Computed values

| compound | case | theory | remark | result |
|---|---|---|---|---|
| methylated amorphous SiO2 (a model of SiOCH), with 2.8 Si-CH3 and 1.4 OH per nm² | reaction O-H* + MoCl5 → O-MoCl4* + HCl, 1.45 nm² cell | rev-vdW-DF2//r2SCAN+rVV10 | r2SCAN+rVV10 missed its lab check on barriers; one patch of a glass that a learned potential made; the slab may have a lower form | activation barrier (from the adsorbed state) 0.59 eV; transition-state energy (relative to the separated reactants) -0.06 eV |
| otherwise H-covered Si(001)-2×1 with rebonded SB steps | reaction SiH3Cl(g) → SiH3* + Cl* (dissociative adsorption) at two neighbouring rebonded atoms at a step's foot (bare Si and bare Si), 4.73 nm² cell | r2SCAN+rVV10 | this method missed its lab check on barriers | activation barrier (from the adsorbed state) 0.21 eV; transition-state energy (relative to the separated reactants) -0.10 eV; reverse barrier 2.45 eV; overall barrier (largest rise from any state to a later one) 0.21 eV |